First-principles data

formula, case, functional, remark, quadrupole coupling C_Q of ⁷¹Ga [MHz], field-gradient asymmetry η
amorphous InGaZnO4 of low density (5.53 g/cm³), "Ga atom (bonded to 4 O; 3.55 Å from the defect) at an O vacancy holding one H (charge -1; as H on metal; the missing O was bonded to 2 In and 1 Ga; nearest metals Ga at 2.0 Å, In at 2.6 Å, In at 2.9 Å, Ga at 2.9 Å and Zn at 3.3 Å)", r²SCAN, "such values missed their lab check; a learned potential made the glass; metals trap two of the electrons, and in HSE06 such forms are almost never as stable as charge +1", 21.8, 0.15